1. clean Si(001)-2×1, band of the bend of SiH bonded to three Si (2 modes per cell) at the reacting site after the step SiH3CH3(g) → SiH2CH3* + H* (at neighbouring atoms of two dimers in one row (bare Si and bare Ge)), 2.4 nm² cell: r2SCAN+rVV10 (remark: the product may have lower forms) lowest harmonic normal-mode frequency within the band 620 cm⁻¹, upper end of the band's harmonic frequency range 632 cm⁻¹
2. α-cristobalite SiO2(101) with 4.9 single silanols per nm², band of the umbrella of CH3 bonded to C (6 modes per cell) at the reacting site after the step O-H* + Mo(NtBu)2(NMe2)2 → O-Mo(NtBu)2(NMe2)* + HNMe2, 1.6 nm² cell: r2SCAN+rVV10 (remark: such values missed their lab check in r2SCAN+rVV10; the product may have lower forms) lowest harmonic normal-mode frequency within the band 1368 cm⁻¹, upper end of the band's harmonic frequency range 1404 cm⁻¹
3. Ge(100)-(2×1) with the dangling bond of each dimer atom saturated by H, band of the rock of CH3 bonded to Si (mixed with the antisymmetric Si-C stretch of CH3 bonded to Si; the 3rd highest in wavenumber of 3 such; 3 modes per cell) at the reacting site after the step Ge-H* + SiMe3(NMe2) → Ge-SiMe3* + HNMe2, 1.3 nm² supercell: r2SCAN+rVV10 (remark: the product may have lower forms) lowest harmonic normal-mode frequency within the band 676 cm⁻¹, upper end of the band's harmonic frequency range 697 cm⁻¹
4. β-Si3N4(0001) with 6.0 NH2 and 6.0 NH per nm², band of the skeletal bend at C bonded to three C and Hf (mixed with the C-C stretch of CH3 bonded to C; skeletal bend at CH bonded to two C and Hf; the higher in wavenumber of 2 such; 4 modes per cell) at the reacting site after the step N-H* + Hf(MeCp)2Me(OMe) → N-Hf(MeCp)2(OMe)* + CH4, 1.5 nm² cell: r2SCAN+rVV10 (remark: such values missed their lab check in r2SCAN+rVV10; the product may have lower forms; less sure, as it couples to atoms that were held) lowest harmonic normal-mode frequency within the band 630 cm⁻¹, upper end of the band's harmonic frequency range 647 cm⁻¹
5. clean α-Al2O3(0001) surface, band of the umbrella of CH3 bonded to N (2 modes per cell) at the reacting site after the step SiMe3(NMe2) → SiMe3* + NMe2*, 1.4 nm² supercell: r2SCAN+rVV10 (remark: such values missed their lab check in r2SCAN+rVV10; the product may have lower forms) lowest harmonic normal-mode frequency within the band 1424 cm⁻¹, upper end of the band's harmonic frequency range 1455 cm⁻¹
6. zinc-blende ZnS(110), with one H2S for each top Zn, a third of them split into SH and H, band of the S-H stretch of SH bonded to three Zn (2 modes per cell), 1.2 nm² cell: r2SCAN+rVV10 lowest harmonic normal-mode frequency within the band 2553 cm⁻¹, upper end of the band's harmonic frequency range 2586 cm⁻¹, harmonic frequency ω seen with the IR field perpendicular to the surface plane 2573 cm⁻¹, harmonic wavenumber ν̃ probed by an in-plane electric field 2566 cm⁻¹
7. hydroxylated monoclinic HfO2(-111), with 2.3 terminal OH and 2.3 bridging OH per nm², band of the bend of OH bonded to two Hf (the higher in wavenumber of 2 such; 2 modes per cell) at the reacting site before the step O-H* + WF6 → O-WF5* + HF, 1.3 nm² cell: r2SCAN+rVV10 (remark: such values missed their lab check in r2SCAN+rVV10) lowest harmonic normal-mode frequency within the band 1081 cm⁻¹, upper end of the band's harmonic frequency range 1089 cm⁻¹